Calculated properties

* corundum-type Co$_{4}$Nb$_{2}$O$_{9}$: r2SCAN+rVV10 cohesive energy 5.94 eV per atom